Calculations on FeAl (iron monoaluminide) [Pm-3m] (under [111] uniaxial tensile stress) with r2SCAN (remark: not checked against measurements; a lower, probably false magnetic state was set aside; run without spin, though a magnetic state lies lower at the highest stress; approximate; only a few wavevectors were tested) yield an ideal strength (true stress, limited by phonon instability) of 30.1 GPa and a critical engineering tensile strain εc for the first lattice instability of 16.7 %.

With HSE06 ΔSCF on r²SCAN+rVV10 geometries, we obtain for an O atom (in a molecule with no bond to the surface; bonded to H and C; accepting an H bond from N, donating an H bond to N) of intact adsorbed BuOH on β-Si3N4(0001) with 6.0 NH2 and 6.0 NH per nm² (coverage 0.67 per nm²) (remark: its lab check passed, but had no case like this) a BE(O 1s) relative to E_vac of the surface prior to adsorption (single-line experimental calibration) of 536.10 eV.